With r2SCAN+U, we obtain for cubic W$_{5}$O$_{12}$ (P2$_{1}$3, cubic) an energy advantage of parallel spin alignment over the best alternative arrangement of -18 meV per magnetic atom.
With r²SCAN, we obtain for tetragonal Fe$_{6}$AlSi (P4/mmm, tetragonal) a density of 6.90 g/cm^3, an energy relative to the most stable decomposition products of 22 meV atom⁻¹, a cohesive energy of the solid of 4.71 eV/atom and a Fermi-level density of states of 0.62 per eV per atom.